[PET-OMAD-S (machine-learned potential)] Sr3CuAg2As3 (R32), -3% biaxial strain in the (10-10) plane, other dimensions held (remark: without LO-TO splitting): maximum zone-center phonon frequency (no LO-TO splitting) = 251 cm⁻¹
[r²SCAN] Sr3Mn2O8 (R-3m, No. 166): mh* (harmonic average over directions) = 2.248 m0, maximum zone-centre vibrational frequency of the computational cell = 875.9 cm⁻¹, largest local spin magnetic moment μ_spin = 1.538 Bohr magnetons
[r²SCAN] CuAl5 (Pmmm, No. 47): electronic DOS in a window of about ±0.2 eV centered on the Fermi energy = 0.347 states/eV per atom
[PBEsol] Al3N2P (P31m, No. 157): εs = 11.7